Relaxed structures from a DFT study of S on P's site at the P core of the Lomer edge dislocation in GaP (F-43m)

They can include metastable forms and reference structures, such as a clean host or a free molecule. Learned potentials proposed many of the starting structures, and made any amorphous part.

The defect in the dipole's cell (Ga280P279S, net moment 1 μB), relaxed in r2SCAN:
560
Lattice="19.1433 -19.3605 -1.9294 19.1434 19.3605 1.9258 0 0 15.4207" pbc="T T T"
Ga 19.158 -17.299 -0.002
P 17.358 -15.854 -0.002
P 21.176 -15.92 -0.002
Ga 19.66 -11.767 -0.002
Ga 23.493 -11.808 -0.003
Ga 15.911 -11.669 -0.002
Ga 12.145 -11.493 -0.001
P 25.491 -10.462 -0.003
P 21.596 -10.385 -0.002
P 14.079 -10.259 -0.002
P 17.821 -10.335 -0.002
P 10.207 -10.247 -0.001
Ga 8.294 -6.41 -0.001
Ga 12.12 -6.409 -0.001
Ga 15.873 -6.307 -0.001
Ga 19.596 -6.218 -0.002
Ga 23.456 -6.206 -0.002
Ga 27.382 -6.136 -0.002
Ga 31.32 -6.136 -0.002
P 10.207 -5.158 -0.001
P 6.458 -5.021 -0.001
P 13.956 -5.021 -0.001
P 17.659 -4.839 -0.002
P 21.473 -4.825 -0.002
P 25.361 -4.77 -0.002
P 33.34 -4.771 -0.003
P 29.351 -4.673 -0.002
Ga 8.996 -1.187 -0.001
Ga 11.418 -1.187 -0.001
Ga 5.322 -0.789 0
Ga 15.092 -0.789 -0.001
Ga 1.466 -0.712 0
Ga 18.949 -0.712 -0.001
Ga 22.835 -0.667 -0.001
Ga 35.867 -0.667 -0.002
Ga 26.773 -0.58 -0.001
Ga 31.929 -0.58 -0.001
P 18.784 -18.646 1.926
Ga 21.396 -14.553 1.925
Ga 17.592 -14.502 1.928
P 23.404 -13.204 1.925
P 19.547 -13.133 1.926
P 15.839 -12.993 1.927
Ga 10.207 -8.956 1.929
Ga 14.068 -8.964 1.927
Ga 17.826 -8.994 1.926
Ga 21.602 -8.995 1.925
Ga 25.485 -9.031 1.925
P 8.272 -7.701 1.927
P 12.142 -7.701 1.926
P 15.948 -7.624 1.926
P 19.692 -7.588 1.925
P 23.534 -7.611 1.925
P 27.415 -7.573 1.925
Ga 10.207 -3.878 1.927
Ga 6.576 -3.713 1.927
Ga 13.839 -3.713 1.927
Ga 17.467 -3.481 1.926
Ga 21.29 -3.45 1.925
Ga 25.232 -3.371 1.925
Ga 33.47 -3.371 1.925
Ga 29.351 -3.239 1.925
P 8.451 -2.426 1.927
P 11.963 -2.427 1.927
P 4.916 -2.127 1.927
P 15.498 -2.127 1.926
P 19.287 -2.063 1.926
P 23.15 -2.031 1.926
P 35.552 -2.031 1.924
P 27.161 -1.924 1.925
P 31.54 -1.924 1.925
Ga 7.857 1.832 1.927
Ga 12.558 1.832 1.927
Ga 3.88 2.014 1.928
Ga 16.535 2.014 1.926
Ga 20.401 2.061 1.926
Ga 24.176 2.125 1.926
Ga 34.526 2.126 1.925
Ga 27.67 2.509 1.926
Ga 31.03 2.509 1.923
P 10.207 2.982 1.927
P 5.986 3.329 1.927
P 14.429 3.329 1.927
P 18.382 3.441 1.926
P 22.2 3.507 1.926
P 25.778 3.782 1.925
P 32.923 3.782 1.924
S 29.35 4.107 1.925
Ga 8.268 7.412 1.927
Ga 12.147 7.412 1.926
Ga 16.065 7.552 1.926
Ga 19.898 7.593 1.926
Ga 23.647 7.691 1.925
Ga 27.413 7.868 1.925
P 10.207 8.877 1.927
P 14.067 8.898 1.926
P 17.962 8.975 1.926
P 21.737 9.026 1.925
P 25.478 9.102 1.925
Ga 19.962 13.142 1.926
Ga 23.686 13.053 1.925
Ga 16.103 13.154 1.927
P 18.085 14.535 1.926
P 21.899 14.521 1.926
P 14.074 -10.267 3.849
P 27.41 6.564 3.838
P 31.292 6.564 3.838
Ga 19.169 -17.301 3.854
P 17.371 -15.86 3.854
P 21.183 -15.919 3.853
Ga 19.661 -11.766 3.854
Ga 23.493 -11.807 3.853
Ga 15.911 -11.669 3.856
Ga 12.141 -11.512 3.855
P 25.491 -10.462 3.853
P 21.596 -10.384 3.853
P 10.207 -10.256 3.851
P 17.821 -10.334 3.853
Ga 8.294 -6.411 3.855
Ga 12.12 -6.41 3.855
Ga 15.873 -6.308 3.854
Ga 19.596 -6.219 3.853
Ga 23.456 -6.206 3.853
Ga 27.382 -6.136 3.852
Ga 31.32 -6.136 3.851
P 10.207 -5.159 3.854
P 6.458 -5.022 3.855
P 13.956 -5.022 3.854
P 17.659 -4.839 3.853
P 21.473 -4.826 3.853
P 25.361 -4.771 3.853
P 33.34 -4.771 3.852
P 29.351 -4.673 3.852
Ga 8.996 -1.188 3.854
Ga 11.418 -1.188 3.855
Ga 5.323 -0.789 3.855
Ga 15.092 -0.789 3.854
Ga 1.466 -0.712 3.855
Ga 18.949 -0.712 3.853
Ga 22.835 -0.668 3.852
Ga 35.867 -0.667 3.851
Ga 26.773 -0.58 3.852
Ga 31.928 -0.58 3.852
P 7.424 0.515 3.855
P 12.99 0.515 3.854
P 3.517 0.667 3.856
P 16.898 0.667 3.853
P 20.775 0.715 3.854
P 24.655 0.797 3.851
P 34.047 0.798 3.851
P 28.238 1.297 3.865
P 30.463 1.297 3.863
Ga 10.207 4.449 3.854
Ga 6.151 4.713 3.854
Ga 14.264 4.713 3.854
Ga 18.163 4.807 3.854
Ga 21.966 4.858 3.855
Ga 25.647 5.085 3.864
Ga 33.054 5.085 3.863
Ga 29.351 5.399 3.916
P 8.247 5.966 3.854
P 12.168 5.966 3.854
P 16.153 6.157 3.854
P 20.012 6.228 3.854
P 23.719 6.367 3.853
Ga 10.208 10.321 3.854
Ga 14.074 10.329 3.854
Ga 17.956 10.365 3.854
Ga 21.732 10.367 3.853
Ga 25.489 10.396 3.854
P 16.024 11.749 3.854
P 23.61 11.737 3.853
P 12.143 11.787 3.854
P 19.866 11.772 3.853
Ga 18.268 15.911 3.854
Ga 22.091 15.879 3.854
P 20.27 17.297 3.853
P 18.786 -18.646 5.781
Ga 21.397 -14.553 5.781
Ga 17.593 -14.502 5.782
P 23.406 -13.203 5.78
P 19.548 -13.133 5.781
P 15.839 -12.994 5.782
Ga 10.207 -8.964 5.782
Ga 14.066 -8.97 5.78
Ga 17.826 -8.994 5.781
Ga 21.602 -8.995 5.781
Ga 25.485 -9.03 5.78
P 8.273 -7.705 5.781
P 12.141 -7.705 5.78
P 15.945 -7.627 5.78
P 19.692 -7.588 5.781
P 23.534 -7.611 5.78
P 27.416 -7.572 5.78
Ga 10.207 -3.879 5.782
Ga 6.576 -3.713 5.782
Ga 13.838 -3.713 5.782
Ga 17.467 -3.481 5.781
Ga 21.291 -3.449 5.78
Ga 25.234 -3.369 5.779
Ga 33.468 -3.368 5.778
Ga 29.351 -3.239 5.781
P 8.451 -2.427 5.782
P 11.963 -2.427 5.782
P 4.917 -2.127 5.783
P 15.498 -2.127 5.781
P 19.287 -2.063 5.781
P 23.15 -2.03 5.78
P 35.551 -2.03 5.779
P 27.164 -1.922 5.779
P 31.538 -1.922 5.779
Ga 7.859 1.832 5.782
Ga 12.556 1.832 5.782
Ga 3.885 2.013 5.783
Ga 16.53 2.013 5.781
Ga 20.389 2.06 5.782
Ga 24.163 2.12 5.784
Ga 34.539 2.12 5.783
Ga 27.693 2.561 5.795
Ga 31.008 2.561 5.794
P 10.207 2.983 5.782
P 5.989 3.33 5.782
P 14.426 3.329 5.782
P 18.375 3.441 5.782
P 22.187 3.5 5.782
P 25.755 3.767 5.787
P 32.946 3.767 5.786
P 29.351 4.102 5.79
Ga 8.269 7.412 5.782
Ga 12.146 7.412 5.782
Ga 16.065 7.553 5.782
Ga 19.897 7.594 5.781
Ga 23.647 7.691 5.782
Ga 27.416 7.849 5.781
P 10.207 8.877 5.782
P 14.067 8.898 5.782
P 17.962 8.976 5.781
P 21.737 9.027 5.78
P 25.484 9.094 5.776
Ga 19.962 13.142 5.781
Ga 23.686 13.053 5.781
Ga 16.103 13.154 5.782
P 18.085 14.535 5.781
P 21.899 14.521 5.781
Ga 19.17 -17.3 7.708
P 17.373 -15.858 7.708
P 21.184 -15.919 7.708
Ga 19.661 -11.766 7.709
Ga 23.493 -11.807 7.708
Ga 15.912 -11.668 7.709
Ga 12.146 -11.507 7.709
P 25.491 -10.462 7.708
P 21.597 -10.384 7.708
P 10.207 -10.256 7.709
P 14.077 -10.262 7.709
P 17.822 -10.334 7.709
Ga 8.295 -6.414 7.71
Ga 12.12 -6.414 7.709
Ga 15.871 -6.311 7.709
Ga 19.595 -6.219 7.708
Ga 23.456 -6.206 7.707
Ga 27.382 -6.136 7.709
Ga 31.32 -6.136 7.709
P 10.207 -5.161 7.709
P 6.46 -5.024 7.709
P 13.955 -5.024 7.709
P 17.657 -4.841 7.708
P 21.472 -4.825 7.708
P 25.361 -4.77 7.707
P 33.34 -4.77 7.706
P 29.351 -4.674 7.71
Ga 8.996 -1.188 7.709
Ga 11.418 -1.188 7.71
Ga 5.324 -0.789 7.71
Ga 15.091 -0.789 7.709
Ga 1.468 -0.713 7.71
Ga 18.947 -0.713 7.709
Ga 22.833 -0.669 7.709
Ga 35.868 -0.668 7.707
Ga 26.779 -0.58 7.708
Ga 31.922 -0.579 7.708
P 7.425 0.515 7.71
P 12.989 0.515 7.709
P 3.518 0.667 7.711
P 16.896 0.667 7.709
P 20.772 0.714 7.709
P 24.653 0.793 7.71
P 34.049 0.793 7.709
P 28.234 1.287 7.711
P 30.467 1.287 7.709
Ga 10.207 4.449 7.709
Ga 6.152 4.713 7.71
Ga 14.263 4.713 7.709
Ga 18.161 4.808 7.709
Ga 21.966 4.859 7.709
Ga 25.654 5.092 7.713
Ga 33.048 5.092 7.712
Ga 29.351 5.364 7.717
P 8.248 5.966 7.71
P 12.167 5.966 7.709
P 16.152 6.157 7.709
P 20.01 6.228 7.708
P 23.718 6.367 7.709
P 27.417 6.567 7.708
P 31.284 6.567 7.707
Ga 10.208 10.322 7.709
Ga 14.073 10.33 7.709
Ga 17.956 10.365 7.709
Ga 21.732 10.367 7.708
Ga 25.492 10.39 7.707
P 16.024 11.749 7.709
P 23.613 11.733 7.706
P 12.142 11.789 7.71
P 19.866 11.772 7.708
Ga 18.268 15.911 7.708
Ga 22.091 15.879 7.709
P 20.271 17.297 7.709
P 18.787 -18.646 9.635
Ga 21.397 -14.553 9.636
Ga 17.593 -14.501 9.635
P 23.406 -13.203 9.636
P 19.548 -13.133 9.636
P 15.839 -12.994 9.636
Ga 10.207 -8.964 9.636
Ga 14.066 -8.97 9.638
Ga 17.826 -8.994 9.636
Ga 21.603 -8.994 9.636
Ga 25.485 -9.031 9.635
P 8.273 -7.705 9.638
P 12.141 -7.705 9.637
P 15.945 -7.627 9.638
P 19.692 -7.588 9.636
P 23.535 -7.61 9.636
P 27.415 -7.573 9.635
Ga 10.207 -3.879 9.636
Ga 6.576 -3.714 9.636
Ga 13.838 -3.714 9.636
Ga 17.467 -3.482 9.635
Ga 21.289 -3.45 9.636
Ga 25.232 -3.372 9.636
Ga 33.47 -3.372 9.635
Ga 29.351 -3.238 9.635
P 8.451 -2.427 9.636
P 11.963 -2.428 9.637
P 4.917 -2.128 9.637
P 15.498 -2.127 9.636
P 19.286 -2.064 9.636
P 23.149 -2.032 9.636
P 35.553 -2.032 9.634
P 27.16 -1.927 9.635
P 31.542 -1.927 9.635
Ga 7.859 1.832 9.637
Ga 12.556 1.832 9.637
Ga 3.886 2.014 9.638
Ga 16.529 2.014 9.636
Ga 20.388 2.061 9.636
Ga 24.162 2.123 9.635
Ga 34.54 2.123 9.634
Ga 27.697 2.562 9.635
Ga 31.003 2.562 9.633
P 10.207 2.983 9.637
P 5.989 3.33 9.637
P 14.425 3.329 9.637
P 18.374 3.441 9.637
P 22.185 3.502 9.636
P 25.757 3.767 9.635
P 32.944 3.767 9.635
P 29.35 4.109 9.635
Ga 8.269 7.412 9.637
Ga 12.146 7.412 9.637
Ga 16.065 7.553 9.637
Ga 19.897 7.594 9.636
Ga 23.646 7.692 9.636
Ga 27.412 7.854 9.635
P 10.207 8.877 9.637
P 14.067 8.899 9.637
P 17.961 8.976 9.637
P 21.735 9.027 9.636
P 25.48 9.098 9.636
Ga 23.688 13.049 9.636
Ga 19.962 13.142 9.636
Ga 16.103 13.155 9.636
P 18.086 14.535 9.636
P 21.901 14.519 9.636
Ga 19.169 -17.301 11.563
P 17.371 -15.86 11.563
P 21.183 -15.92 11.563
Ga 19.661 -11.766 11.563
Ga 23.493 -11.807 11.563
Ga 15.911 -11.669 11.562
Ga 12.141 -11.512 11.563
P 25.491 -10.462 11.563
P 21.597 -10.384 11.563
P 10.207 -10.256 11.567
P 14.074 -10.267 11.568
P 17.821 -10.334 11.564
Ga 8.294 -6.411 11.563
Ga 12.12 -6.41 11.563
Ga 15.873 -6.308 11.564
Ga 19.596 -6.218 11.564
Ga 23.456 -6.206 11.564
Ga 27.382 -6.136 11.562
Ga 31.32 -6.136 11.562
P 10.207 -5.159 11.564
P 6.458 -5.022 11.565
P 13.956 -5.022 11.564
P 17.659 -4.839 11.564
P 21.473 -4.825 11.564
P 25.362 -4.77 11.565
P 33.34 -4.77 11.564
P 29.351 -4.674 11.561
Ga 8.996 -1.188 11.564
Ga 11.418 -1.188 11.564
Ga 5.324 -0.789 11.565
Ga 15.091 -0.789 11.564
Ga 1.468 -0.713 11.565
Ga 18.947 -0.713 11.563
Ga 22.833 -0.668 11.563
Ga 35.869 -0.668 11.561
Ga 26.779 -0.58 11.563
Ga 31.922 -0.579 11.562
P 7.425 0.515 11.565
P 12.989 0.515 11.564
P 3.519 0.667 11.565
P 16.896 0.667 11.563
P 20.772 0.714 11.563
P 24.653 0.793 11.561
P 34.049 0.793 11.56
P 28.234 1.288 11.56
P 30.468 1.287 11.558
Ga 10.207 4.449 11.565
Ga 6.152 4.713 11.565
Ga 14.263 4.713 11.564
Ga 18.161 4.808 11.564
Ga 21.966 4.859 11.563
Ga 25.654 5.092 11.558
Ga 33.047 5.092 11.557
Ga 29.351 5.365 11.554
P 8.248 5.967 11.565
P 12.167 5.966 11.565
P 16.152 6.157 11.565
P 20.01 6.228 11.564
P 23.718 6.367 11.563
P 27.417 6.567 11.563
P 31.284 6.567 11.562
Ga 10.208 10.322 11.565
Ga 14.074 10.33 11.565
Ga 17.956 10.366 11.564
Ga 21.732 10.367 11.563
Ga 25.492 10.39 11.565
P 23.613 11.733 11.565
P 12.143 11.787 11.565
P 16.023 11.75 11.564
P 19.866 11.773 11.564
Ga 18.269 15.91 11.564
Ga 22.091 15.878 11.563
P 20.272 17.297 11.563
P 18.783 -18.645 13.491
Ga 21.396 -14.553 13.491
Ga 17.592 -14.502 13.489
P 23.404 -13.204 13.491
P 19.547 -13.133 13.491
P 15.839 -12.993 13.491
Ga 10.207 -8.956 13.489
Ga 14.069 -8.964 13.49
Ga 17.826 -8.994 13.491
Ga 21.602 -8.995 13.491
Ga 25.485 -9.03 13.491
P 8.272 -7.701 13.492
P 12.142 -7.701 13.491
P 15.948 -7.624 13.492
P 19.692 -7.588 13.491
P 23.534 -7.611 13.491
P 27.416 -7.572 13.49
Ga 10.207 -3.878 13.492
Ga 6.576 -3.713 13.492
Ga 13.839 -3.713 13.492
Ga 17.468 -3.48 13.491
Ga 21.291 -3.449 13.492
Ga 25.234 -3.368 13.492
Ga 33.468 -3.368 13.491
Ga 29.351 -3.239 13.49
P 8.451 -2.426 13.492
P 11.963 -2.427 13.492
P 4.916 -2.127 13.493
P 15.498 -2.127 13.492
P 19.288 -2.063 13.492
P 23.151 -2.03 13.492
P 35.551 -2.029 13.49
P 27.164 -1.922 13.492
P 31.538 -1.921 13.491
Ga 7.859 1.832 13.492
Ga 12.556 1.832 13.492
Ga 3.885 2.013 13.493
Ga 16.53 2.013 13.491
Ga 20.389 2.06 13.491
Ga 24.163 2.12 13.487
Ga 34.54 2.12 13.486
Ga 27.693 2.561 13.476
Ga 31.008 2.561 13.474
P 10.207 2.982 13.492
P 5.989 3.329 13.493
P 14.426 3.329 13.492
P 18.375 3.441 13.492
P 22.187 3.5 13.49
P 25.755 3.767 13.484
P 32.946 3.767 13.484
P 29.351 4.102 13.48
Ga 8.269 7.412 13.493
Ga 12.146 7.412 13.492
Ga 16.065 7.553 13.492
Ga 19.897 7.595 13.491
Ga 23.646 7.692 13.489
Ga 27.416 7.849 13.489
P 10.207 8.877 13.493
P 14.067 8.899 13.493
P 17.961 8.976 13.492
P 21.736 9.027 13.491
P 25.484 9.094 13.495
Ga 19.962 13.142 13.492
Ga 23.685 13.053 13.49
Ga 16.103 13.155 13.493
P 18.085 14.536 13.492
P 21.899 14.521 13.491
P 7.424 0.515 15.42
P 12.99 0.515 15.419
P 3.517 0.667 15.421
P 16.898 0.667 15.419
P 20.775 0.715 15.419
P 24.655 0.798 15.42
P 34.047 0.798 15.419
P 28.238 1.297 15.407
P 30.463 1.297 15.405
Ga 10.207 4.449 15.42
Ga 6.151 4.713 15.42
Ga 14.264 4.712 15.42
Ga 18.163 4.807 15.419
Ga 21.966 4.858 15.417
Ga 25.647 5.085 15.407
Ga 33.054 5.085 15.406
Ga 29.351 5.398 15.355
P 8.247 5.966 15.42
P 12.168 5.966 15.42
P 16.154 6.156 15.42
P 20.011 6.228 15.418
P 23.719 6.368 15.418
P 27.41 6.563 15.432
P 31.292 6.563 15.432
Ga 10.208 10.322 15.42
Ga 14.073 10.33 15.42
Ga 17.956 10.365 15.42
Ga 21.732 10.367 15.419
Ga 25.489 10.396 15.417
P 16.024 11.749 15.42
P 23.61 11.737 15.418
P 12.142 11.789 15.42
P 19.866 11.772 15.419
Ga 18.267 15.912 15.42
Ga 22.09 15.88 15.419
P 20.27 17.298 15.419
